DFT results

- Y₄CoCu₃ (Pmm2, #25), Pd(Cu) (site 3 of 3), 1/12 substitution: r2SCAN+rVV10 (remark: doubtful: it includes the strain energy of another functional's geometry) energy of substitution -1.38 eV
- Ga₃AlBAs₅ (010) surface (Cm, #8), thickness t = 3.9 Å: GGA-PBEsol E_vac − E_VBM 5.34 eV